Computed values

CH3-functionalized a-SiO2 with 4.1 Si-CH3 sites per nm², C atom (in a molecule with no bond to the surface; bonded to H and 2 C; one of 5 alike) of intact adsorbed benzaldehyde, adsorbed at a surface density of 0.69 × 10¹⁴ per cm² | r²SCAN+rVV10 (remark: one small patch, and a learned potential made the glass; at best metastable, as a reacted form is lower) | C–H bond length: 1.08 Å | smallest bonded C–C distance: 1.38 Å | longest C-C bond distance: 1.40 Å | height h above the top non-H atom of the adsorbate-free slab: 0.0 Å